Computed values

r2SCAN on r2SCAN+rVV10 geometries predicts that a free-standing (010) film of 6 cation layers cut from monoclinic (P21/c) Hf0.5Zr0.5O2 (Hf and Zr in alternate planes, with 1 × (O replaced by NH) on each face per 27 Å² cell) (remark: not checked against measurements) has a surface energy (mean of both faces, relative to the crystal and free NH3 and H2O at 0 K) of 2.17 J/m², an energy relative to the bulk monoclinic (P21/c) phase and free NH3 and H2O at 0 K of 598.2 meV per cation and an energy change from the bare film (per O replaced by NH, taking up NH3 and giving off H2O, negative if favorable) of 1.161 eV.

one-shot HSE06 on r2SCAN+rVV10 orbitals and geometries predicts that a freestanding (111)-oriented monoclinic HfO₂ (P21/c) thin film with a thickness of 5 cation layers (in-plane lattice relaxed, with areas as cut, bare) (remark: not checked against measurements) has a surface energy (mean of both faces) of 1.29 J/m² and an energy relative to the bulk monoclinic (P21/c) phase of 391.4 meV per cation.

HSE06 on r2SCAN+rVV10 geometries predicts that a free-standing (100) film of 6 cation layers cut from monoclinic (P21/c) ZrO2 (with 1 × (O replaced by NH) on each face per 28 Å² cell) (remark: not checked against measurements) has a surface energy (mean of both faces, relative to the crystal and free NH3 and H2O at 0 K) of 2.24 J/m², an energy relative to the bulk monoclinic (P21/c) phase and free NH3 and H2O at 0 K of 646.0 meV per cation and an energy change from the bare film (per O replaced by NH, taking up NH3 and giving off H2O, negative if favorable) of 1.068 eV.

PBEsol on r2SCAN+rVV10 geometries gives a free-standing (112) film of 6 cation layers cut from anatase (I41/amd) TiO2 (with 2 H2O taken up on each face per 29 Å² cell) (remark: the same calculation in r2SCAN+rVV10 missed its lab check) a surface energy (mean of both faces, relative to the crystal and free H2O at 0 K) of -0.38 J/m² and an energy change from the bare film (per H2O taken up, negative if favorable) of -1.143 eV.